Computed values

rSCAN gives ordered BeSiAs₁.₅P₀.₅ [Pm] a BeSiP₂–BeSiAs₂ mixing energy (Pmn21 endmembers as reference) of 2.094 meV atom⁻¹.
MACE-MPA-0 (machine-learned potential) predicts that Na(Rb) in ordered Cs₀.₇₅Rb₀.₂₅Br [I4/mmm] (1 out of 5) has a ΔE_sub of 0.7 eV.
vdW-DF3-opt1 gives Sc₂CF₂ [P3̄m1] an elastic tensor component C33 of 51.20 GPa, an elastic tensor component C44 of 64.24 GPa and a νH of 0.197.
HSE06 predicts that YB4 [P4/mbm] has an average DOS within approximately ±0.4 eV of the Fermi level of 0.096 states/eV per atom.